Computed values

formula & space group & theory & workfunction [eV] \\
\hline
HoSc$_{2}$Fe$_{9}$(0001) slab & R$\bar{3}$m & r2SCAN & 3.17 \\